r²SCAN on r²SCAN+rVV10 geometries predicts that a C atom (in C4H12NSi; bonded to N and 3 C) of the adsorbed product of the step O-H* + SiH2(NHtBu)2 → O-SiH2(NHtBu)* + tBuNH2 on α-cristobalite SiO<sub>2</sub>(101) with 4.9 Q³ silanols/nm² (surface concentration Γ = 0.61 nm⁻²) (remark: the product may have lower forms) has a ground-state q<sub>Bader</sub>(C) of 0.39 e, a C Bader charge (core-hole state, incl. hole charge) of -0.71 e and a change in adsorbate Bader electron population from the ground state to the core-hole state (overestimates electron transfer) of 0.08.